First-principles data

formula; space group; system; method; volume [Å³/atom]
magnesium zinc oxide (MgZn₅O₆); R3; -2% (0001) biaxial strain; DFT (PBE); 12
strontium tin molybdenum oxide (SrSnMoO₆); P312; -; DFT (PBE); 15
Mn3CuZn4; Im-3m; -; DFT (PBE); 14
InGa4AlP6; P3m1; -; SevenNet-l3i5 (machine-learned potential); 22
Al4PSb2As; Pmm2; at 2 GPa; DFT (PBEsol); 25
SiGe; P-6m2; -0.5% biaxial strain in the (10-10) plane; PET-OMat-S (machine-learned potential); 22
tungsten molybdenum silicide (W₂MoSi₆); C222; +1% (100) biaxial strain; DFT (PBEsol); 13
GaBP2; P3m1; -2% uniaxial strain along [0001]; revPBE; 16